DFT results

hexagonal zirconium disulfide [P63mc], Zr-site Y (Y_Zr), 1 in every 8 substituted by r2SCAN+D3(BJ) (remark: doubtful) → ΔE_sub 0.6 eV
tetragonal ScW [P4/nmm], (001) face, 15.0 Å thick film by r²SCAN → mean density of states in a window of roughly ±0.2 eV centred on EF 0.742 states/eV per atom
orthorhombic MoRuAl4 [Cmmm], (100) face, 6.8 Å thick film by r²SCAN → mean nearest-neighbour (NN) spacing 2.599 angstrom, vertical distance between the film's topmost and bottommost nuclei 4.688 angstrom, minimum atomic pair distance r_min 2.486 angstrom
cubic Nb3Zn [Pm-3n], Zn-site Hg (Hg_Zn), 1 in every 8 substituted by r²SCAN → a-axis lattice constant 5.165 angstrom, average nearest-neighbor distance at the 12-coordinate dopant site 2.961 angstrom, volume change per atom 1.012 %
monoclinic PtNiSb4 [P2/m] by rVV10 (remark: doubtful: it includes the strain energy of another functional's geometry) → enthalpy of formation -0.2 eV/atom
Pt2PdGe4 [R-3m] by HSE06 → mean density of states in a window of roughly ±0.2 eV centred on EF 0.283 states/eV per atom
tetragonal Nb8V [I4/mmm] by PBEsol → mean density of states in a window of roughly ±0.4 eV centred on EF 1.413 states/eV per atom
trigonal RuCoCu2Al6 [P3m1] by MACE-MPA-0 (machine-learned potential) → volume per atom 15 Å3/atom